Simulation summary

acac* + O* → CH3C(O)CHC(CH2)O* + OH* on the Ru(10-11) surface (acac: acetylacetonate) was studied in harmonic transition-state theory on optB88-vdW//rev-vdW-DF2 (remark: the same calculation in rev-vdW-DF2 missed its lab check on barriers), where its log₁₀(k_1/s⁻¹), forward step, per site with θ = 1 for each adsorbed reactant, T = 200 °C equals 1.9, its log₁₀(k_1/s⁻¹), forward step, per site with θ = 1 for each adsorbed reactant, T = 300 °C equals 3.8, its log₁₀(k_1/s⁻¹), forward step, per site with θ = 1 for each adsorbed reactant, T = 400 °C equals 5.2 and its log10 of the reverse rate constant in s⁻¹ at 300 °C, per site at unit coverages equals 3.8. Within harmonic transition-state theory on optB88-vdW//rev-vdW-DF2, the reaction MoOBr3* → MoOBr2* + Br* on Mo(111) (remark: the same calculation in rev-vdW-DF2 missed its lab check on barriers) is found to have a log10 k_f(200 °C) in s⁻¹ of 12.1, a log10 k_f(300 °C) in s⁻¹ of 12.2, a log10 k_f(400 °C) in s⁻¹ of 12.2 and a log10 of the reverse rate constant in s⁻¹ at 300 °C, per site at unit coverages of -2.8.